First-principles data

[PBEsol+DMFT] Ti₄CN₃ (space group Cmmm, #65): largest lasting moment of a d shell in the paramagnet = 0.069 μB, largest instantaneous moment of a d shell = 1.447 μB
[PBEsol+DMFT] In₃Pd₄MgBa₂ (space group C222, #21): largest lasting moment of a d shell in the paramagnet = 0.009 μB, largest instantaneous moment of a d shell = 0.598 μB
[PBEsol+DMFT] FeCo3Pd2 (space group P-3m1): largest lasting moment of a d shell in the paramagnet = 2.226 μB, largest instantaneous moment of a d shell = 2.607 μB
[PBEsol+DMFT] Mo2VSnS8 (space group P3m1), neutral Mo vacancy (site 1 of 2), 36-atom cell: largest lasting moment of a d shell in the paramagnet = 0.570 μB, largest instantaneous moment of a d shell = 1.835 μB
[PBEsol+DMFT] PdFe₃Mn₂ (space group C2/m, #12): largest lasting moment of a d shell in the paramagnet = 1.451 μB, largest instantaneous moment of a d shell = 2.532 μB, mass enhancement of the quasiparticles = 2.829
[PBEsol+DMFT] AlFeLa₂O₆ (space group R3̄, #148), neutral aluminum on the iron site, 40-atom cell (remark: not the ground state): largest lasting moment of a d shell in the paramagnet = 4.685 μB, largest instantaneous moment of a d shell = 4.713 μB
[PBEsol+DMFT] GaAl₃Ni₁₀Mn₂ (space group Amm2, #38): largest lasting moment of a d shell in the paramagnet = 3.549 μB, largest instantaneous moment of a d shell = 3.704 μB
[PBEsol+DMFT] MnCuCs₂I₅Cl (space group Fmm2, #42) (remark: doubtful: differences from other cells or methods may come from unequal k-meshes, smearings or other settings): largest lasting moment of a d shell in the paramagnet = 4.561 μB, largest instantaneous moment of a d shell = 4.614 μB
[PBEsol+DMFT] Rh₆Mn₂B (space group Fm3̄m, #225), neutral boron self-interstitial, 36-atom cell: largest lasting moment of a d shell in the paramagnet = 3.911 μB, largest instantaneous moment of a d shell = 4.029 μB
[PBEsol+DMFT] Ni₄Y₂GeSb₃ (space group C222, #21): largest lasting moment of a d shell in the paramagnet = 0.054 μB, largest instantaneous moment of a d shell = 0.944 μB
[PBEsol+DMFT] CuPd₂Fe (space group I4/mmm, #139), (100) face, 5.8 Å film: largest lasting moment of a d shell in the paramagnet = 2.969 μB, largest instantaneous moment of a d shell = 3.048 μB
[PBEsol+DMFT] Ni₄YAs₂ (space group P4₂/mnm, #136): largest lasting moment of a d shell in the paramagnet = 0.104 μB, largest instantaneous moment of a d shell = 1.002 μB
[PBEsol+DMFT] Ti₂Te (space group I4/mmm, #139), neutral hydrogen interstitial, 27-atom cell: largest lasting moment of a d shell in the paramagnet = 0.222 μB, largest instantaneous moment of a d shell = 1.695 μB
[PBEsol+DMFT] Ni₂Pt₃Co₂Fe (space group P4mm, #99), (110) face, 3.8 Å film: largest lasting moment of a d shell in the paramagnet = 2.868 μB, largest instantaneous moment of a d shell = 2.994 μB
[PBEsol+DMFT] TiHf₃Pb₄O₁₂ (space group Pm, #6), antimony incorporated on the lead sublattice (site 3 of 3), 1 in 8: largest lasting moment of a d shell in the paramagnet = 0.950 μB, largest instantaneous moment of a d shell = 1.353 μB
[PBEsol+DMFT] corundum-type Ti2O3 (space group R-3c): largest lasting moment of a d shell in the paramagnet = 0.161 μB, largest instantaneous moment of a d shell = 1.329 μB
[PBEsol+DMFT] MnFeAs (space group P-62m): largest lasting moment of a d shell in the paramagnet = 3.197 μB, largest instantaneous moment of a d shell = 3.419 μB
[PBEsol+DMFT] AlCo₂Ru (space group Fm3̄m, #225), (110) face, 4.1 Å film: largest lasting moment of a d shell in the paramagnet = 0.763 μB, largest instantaneous moment of a d shell = 1.586 μB, mass enhancement of the quasiparticles = 2.132
[PBEsol+DMFT] VCr₃InTe₈ (space group R3m, #160): largest lasting moment of a d shell in the paramagnet = 3.374 μB, largest instantaneous moment of a d shell = 3.591 μB
[PBEsol+DMFT] Ni2CuTe6 (space group C2/m): largest lasting moment of a d shell in the paramagnet = 0.063 μB, largest instantaneous moment of a d shell = 1.005 μB, mass enhancement of the quasiparticles = 1.073
[PBEsol+DMFT] CsCrTe2 (space group R-3m), (11-20) surface, 6.2 Å film: largest lasting moment of a d shell in the paramagnet = 3.864 μB, largest instantaneous moment of a d shell = 4.021 μB
[PBEsol+DMFT] Sn₄NiMn (space group I422, #97): largest lasting moment of a d shell in the paramagnet = 2.582 μB, largest instantaneous moment of a d shell = 3.019 μB
[PBEsol+DMFT] C1b RhMnSb: largest lasting moment of a d shell in the paramagnet = 3.800 μB, largest instantaneous moment of a d shell = 3.923 μB
[PBEsol+DMFT] AlCoMn₂ (space group F4̄3m, #216), tungsten incorporated on the cobalt sublattice, 1 in 8: largest lasting moment of a d shell in the paramagnet = 3.243 μB, largest instantaneous moment of a d shell = 3.477 μB
[PBEsol+DMFT] Zn₂NbMg (space group P4/mmm, #123): largest lasting moment of a d shell in the paramagnet = 0.089 μB, largest instantaneous moment of a d shell = 1.752 μB, mass enhancement of the quasiparticles = 1.090
[PBEsol+DMFT] Pd₂Co₃ (space group P3m1, #156), iron incorporated on the cobalt sublattice (site 6 of 6), 16.7% Fe: largest lasting moment of a d shell in the paramagnet = 2.619 μB, largest instantaneous moment of a d shell = 2.810 μB
[PBEsol+DMFT] FeCuMnGe₃ (space group Imma, #74): largest lasting moment of a d shell in the paramagnet = 2.028 μB, largest instantaneous moment of a d shell = 2.644 μB
[PBEsol+DMFT] TaTi (space group P4/nmm, #129), (001) face, 6.4 Å film: largest lasting moment of a d shell in the paramagnet = 0.188 μB, largest instantaneous moment of a d shell = 1.674 μB, mass enhancement of the quasiparticles = 1.138
[PBEsol+DMFT] vanadium digermanide (space group Fmmm, #69): largest lasting moment of a d shell in the paramagnet = 0.176 μB, largest instantaneous moment of a d shell = 1.900 μB, mass enhancement of the quasiparticles = 1.246
[PBEsol+DMFT] CoBaSe₂O₈ (space group R3̄, #148), sulfur incorporated on the oxygen sublattice (4-fold site), 1 in 24: largest lasting moment of a d shell in the paramagnet = 2.865 μB, largest instantaneous moment of a d shell = 2.892 μB
[PBEsol+DMFT] NbAlCo2 (space group I-4m2): largest lasting moment of a d shell in the paramagnet = 0.153 μB, largest instantaneous moment of a d shell = 1.747 μB, mass enhancement of the quasiparticles = 1.264
[PBEsol+DMFT] Ni₃Pt₂Co₂ (space group P1̄, #2): largest lasting moment of a d shell in the paramagnet = 1.167 μB, largest instantaneous moment of a d shell = 1.748 μB, mass enhancement of the quasiparticles = 2.362